Calculated properties

We ran PBE0-D3(BJ)/SMD//B3LYP-D4 on the aqueous-phase reaction GeH(GeH3)(SiH3)-GeH3 + HF2⁻ (Ge–Ge cleavage, SiGe cluster model) (reactants plus 3 explicit H2O, etchant conc. 1 M, direct non-adduct route) (remark: this method missed its lab check) and found that its Gibbs energy of the reactant complex relative to the separated reactants (25 °C) is 31.0 kJ/mol, its Gibbs energy of the transition state relative to the separated reactants (Ge-F forms, Ge-Ge breaks and H transfer, 25 °C) is 162.1 kJ/mol and its Gibbs energy of the product complex relative to the separated reactants (25 °C) is 66.4 kJ/mol. We ran LAK ΔSCF on r2SCAN geometries on a metal with a share of the trapped electrons at interstitial H (charge -1; with two electrons trapped on metals) in amorphous Ga-Zn oxide (Ga:Zn = 1:5) (remark: not checked against measurements; a learned potential made the glass; some sites may ionize in a larger cell; most sites include a lasting rearrangement of the glass; most sites are probably less stable than at charge +1) and found that its scatter (1σ) of the core-level Zn 2p binding-energy shift (over 12 sites where that is Zn) is 0.32 eV. We ran rev-vdW-DF2//r2SCAN+rVV10 on tricarbonyl(trimethylenemethane)ruthenium adsorbed on a full inhibitor layer of 1,2,4-triazole (bound by triazole + OH* → C2H2N3* + H2O; 3.4 per nm²) on a-SiO2 (4.1 OH/nm²) (1.45 nm² of surface per supercell) (remark: not checked against measurements; one patch of a glass that a learned potential made; the slab has a lower form) and found that its molecular adsorption energy (negative if bound) is -0.51 eV. We ran optB88-vdW//r2SCAN+rVV10 on the reaction MoO2Cl2 → MoO2Cl* + Cl* at a full inhibitor layer of acetic acid (bound by AcOH → C2H3O2* + ½ H2; 6.7 per nm²), less one molecule per cell, on bare Cu(111) slab (1.48 nm² of surface per supercell) (remark: not checked against measurements; from a constrained structure, not a true saddle; the inhibitors move aside, over an unknown barrier; the top may be a constrained point on the way into the layer) and found that its transition-state energy (relative to the separated reactants) is -0.27 eV and its shift of the transition-state energy by the inhibitor (inhibited less uninhibited surface, each at its best site) is 0.53 eV. When the reaction Si-H + H2S → Si-SH + H2 of one molecule with one Si-H bond in hydrogenated amorphous silicon carbonitride (SiCN:H) with 39% H (modelled as Si36N22C28H54) (at one 1.49 Å bond picked as typical, with the attacked Si bonded to H at 1.49, N at 1.74, N at 1.75 and C at 1.88 Å, and the leaving H to 1 Si) is calculated with transition-state theory on r2SCAN+rVV10 (remark: not checked against measurements; the glass is a bond-switching model; may be several orders of magnitude too high; no tunnelling or back reaction), the log10 of the rate constant in s⁻¹ (once the molecule is beside the bond, 25 °C) is -21.8 and the log10 of the rate per bond in s⁻¹ (in equilibrium with the gas at 1 bar, 25 °C) is -26.5. We ran CCSD(T)//ωB97X-D3(BJ) on the gas-phase dissociative ionization e⁻ + ZnEtBr → ZnBr⁺ + C2H5 + 2 e⁻ (remark: not checked against measurements) and found that its thermochemical threshold energy at 0 K is 11.67 eV. We ran r²SCAN on an SnS-type monolayer of SnS (at +2% biaxial strain, in a form with the cell's two metals shifted opposite ways, on the polar form's lattice) (remark: not checked against measurements) and found that its energy relative to the polar form is 108.20 meV per 4-atom cell. When the reaction Fe(CO)(NO)(g) + e⁻ → Fe(NO)(g) + CO⁺(g) + 2e⁻ is calculated with ωB97M-V//ωB97X-D3(BJ) (remark: not checked against measurements; spin-contaminated; a ground state's spin is unsure), the thermochemical threshold energy at 0 K is 15.61 eV. When the etch step (*N)SiF3 + HF(g) + NH3(g) → *NH + NH3(g) + SiF4(g) (HF breaking the last Si-N back bond, with NH3 as the proton's relay; once the site has reacted with 2 HF) on amorphous Si3N4 with 4.3 F and 4.3 NH per nm² (at the Si that starts bonded to F at 1.57, F at 1.58, F at 1.58 and N at 1.67 Å, whose 1.67 Å bond breaks, 1.16 nm² cell) is calculated with r2SCAN+rVV10 (remark: its edge-sharing tetrahedra may be unusually reactive; one patch of a glass that a learned potential made; one site of one small amorphous model; the surface is metastable, as it has a lower form), the highest occupied level of the slab (after the step, with any gaseous product gone, relative to vacuum) is -5.73 eV, the lowest unoccupied level of the slab (after the step, with any gaseous product gone, relative to vacuum) is -1.52 eV and the change in the cell's outward dipole (after the step, with any gaseous product gone, from the surface before the step) is 0.30 e Å. When a vacancy of O next to a vacancy of O in HfO2 (space group Pca21) (in its lowest form at each charge) is calculated with HSE06 (remark: the pair may not be bound; an unsure charge correction; not checked against measurements), the relaxation volume (charge +4, Fermi level at the valence band top) is 0.3 Å³ and the relaxation volume (charge +4, Fermi level at the conduction band bottom) is 5.9 Å³. When the dissociation of Ta(CH3CH(CH2)CH3)I4* into Ta(CH3C(CH2)CH3)I4* and H* on Al-terminated Al3Ta(110) is calculated with optB88-vdW//rev-vdW-DF2 (remark: the same calculation in rev-vdW-DF2 missed its lab check), the activation barrier from the adsorbed reactant is 1.30 eV. When the reaction Si-C + HF → Si-F + H-C of one molecule with one Si-C bond in amorphous SiC:H with a hydrogen content of 42 at.% (simulation cell Si40C44H60) (at a representative 1.92 Å Si–C bond, with the attacked Si coordinated by 4 C, and the leaving C by 2 H and 2 Si at 103°, 109° and 120° to that bond) is calculated with transition-state theory on r2SCAN+rVV10 (remark: not checked against measurements; the glass is a bond-switching model; the highest of 2 saddles; no tunnelling or back reaction), the log10 of the prefactor in s⁻¹ (including the zero-point term, 900 °C) is 13.2. We ran r2SCAN+rVV10 on a substrate-free Hf0.5Zr0.5O2 film 6 cation layers thick, cut parallel to the (110) plane of the tetragonal P42/nmc crystal (indexing cell 3.6 × 3.6 × 5.2 Å, alternate-plane Hf/Zr order, adsorbate per face: 1 O as peroxide per 26 Å²) (remark: not checked against measurements; it may have no barrier to the lower form; only metastable) and found that its spacing between cation layers 1 and 2 (counted from the face with the higher vacuum level) is 2.566 Å, its spacing between cation layers 2 and 3 (counted from the face with the higher vacuum level) is 2.564 Å, its spacing between cation layers 3 and 4 (counted from the face with the higher vacuum level) is 2.540 Å, its spacing between cation layers 4 and 5 (counted from the face with the higher vacuum level) is 2.569 Å and its spacing between cation layers 5 and 6 (counted from the face with the higher vacuum level) is 2.567 Å. When SiHN(CH3)2(ads) → SiN(CH3)2(ads) + H(ads) on Si-terminated C54-phase TiSi2(111) is calculated with optB88-vdW//rev-vdW-DF2 (remark: not checked against measurements), the reaction energy (each species adsorbed separately) is 0.19 eV. We ran r²SCAN on a Ga atom (bonded to 4 O; 3.34 Å from the defect) at interstitial H (charge +1; as a hydroxyl; nearest metals Ga at 2.4 Å, Zn at 2.5 Å, Zn at 2.7 Å, Zn at 2.7 Å and Zn at 3.2 Å) in low-density a-InGaZnO4 model with ρ = 4.75 g·cm⁻³ (remark: such values missed their lab check; a learned potential made the glass) and found that its quadrupole coupling C_Q of ⁷¹Ga is 14.4 MHz and its field-gradient asymmetry η is 0.40. When one CH4 molecule in organosilicate glass (SiCOH) with CH2 as a quarter of its bridges (modelled as Si32C16O48H32) (at one cell's bottleneck, in a ring of 10 Si, 3 C and 7 O atoms, centred 1.65 Å from the nearest atom of the undisturbed glass, closest contact H to H 1.86 Å) is calculated with r2SCAN+rVV10 (remark: the glass is a bond-switching model), the length of the hop over the barrier is 6.3 Å, the largest net move of an atom of the glass in the hop over the barrier is 0.7 Å, the barrier of that single hop from its shallower side (at coarser settings) is 0.83 eV and the barrier of that single hop from its deeper side (at coarser settings) is 1.68 eV.